Simulation summary

a-InGaZnO<sub>4</sub> at a low density of 5.24 g/cm³, Zn atom (bonded to 4 O; 3.60 Å from the defect) at interstitial H (charge +1; as a hydroxyl; nearest metals Ga at 2.4 Å, Zn at 2.4 Å, In at 3.1 Å, Ga at 3.3 Å and Ga at 3.3 Å)
functional: HSE06 on r2SCAN geometries
remark: such values missed their lab check; a learned potential made the glass; the sign means little, as η is near 1
C_Q (e²qQ/h) of ⁶⁷Zn: -23.2 MHz